First-principles data

compound, space group, case, theory, remark, result
aqueous equilibrium [MoO3(OH)]⁻ + C3H6O3 ⇌ [MoO2(C3H4O3)(OH)(H2O)]⁻, -, "ligand, in any protonation state: L-lactate", PBE0-D3(BJ)/SMD//B3LYP-D4 with 12 explicit outer waters, "not checked against measurements, and ωB97M-V/SMD's mean absolute error on binding constants is 1.8 log units", log10 of the equilibrium constant at 25 °C 0.8
BN, "F-43m, #216", "cobalt on the boron site, ground-state configuration in each charge state", DD-r2SCAN, not checked against measurements, "isotropic principal value of the elastic dipole (positive if it expands the crystal) (charge -1, Fermi level at the valence band top) 25.5 eV"
the gas-phase dissociative ionization e⁻ + AuCl(PH3) → Au(PH3) + Cl⁺ + 2 e⁻, -, -, ωB97M-V//ωB97X-D3(BJ), not checked against measurements, thermochemical threshold energy at 0 K 17.48 eV
low-density amorphous structure of InGaZnO4 at 5.53 grams per cubic centimetre, -, "O atom (neighbours Zn at 1.91 Å (which has 4 O), Ga at 1.92 Å (5 O), Zn at 2.00 Å (4 O), Ga at 2.09 Å (4 O); 2.44 Å from the defect) at interstitial H (charge -1; as H on metal; nearest metals Ga at 1.6 Å, Zn at 2.0 Å, Ga at 2.6 Å, Zn at 3.1 Å and In at 3.2 Å)", r2SCAN ΔSCF, "not checked against measurements; a learned potential made the glass; usually not the lowest form at this charge; without the cell's charged background, about 0.2 eV higher per unit of positive charge", core-level O 1s binding-energy shift (relative to its element's mean in the defect-free film) -0.30 eV
"clean (010) surface of orthorhombic NiSi (Pnma, b < a and b < c)", -, "MoCl5 adsorbed, 1.13 nm² supercell", optB88-vdW//r2SCAN+rVV10, not checked against measurements; the slab has a lower form, molecular adsorption energy (negative if bound) -3.85 eV
ZnEt2 on the adsorbate-free Pt(111) surface, -, "coverage 0.94 per nm², reacted: split into ZnC2H5 (on Pt) and C2H5 (on Pt), 1 Zn-C bond opened", vdW-DF2, the same calculation in r2SCAN+rVV10 missed its lab check, reactive adsorption energy from the gas (negative if exothermic) -2.33 eV
gas-phase reaction Si(NMe2)3(OiPr) → Si(NMe2)3(OH) + propene, -, -, transition-state theory on ωB97M-V//PBE0-D3(BJ), not checked against measurements, log10 of the high-pressure rate constant in s⁻¹ (200 °C) -15.1; log10 of the high-pressure rate constant in s⁻¹ (300 °C) -10.1; log10 of the high-pressure rate constant in s⁻¹ (400 °C) -6.5
ScAl, "Pm-3m, #221", "scandium self-interstitial, near-⟨101⟩ Sc-Sc split interstitial on the Sc site", RPBE + dilute-defect thermodynamics with r2SCAN vibrations, not checked against measurements, log10 of the equilibrium concentration per lattice site at 400 °C (stoichiometric crystal) -26.4; log10 of the equilibrium concentration per lattice site at 400 °C (0.2 at.% excess Al) -27.8; log10 of the equilibrium concentration per lattice site at 400 °C (0.2 at.% excess Sc) -25.1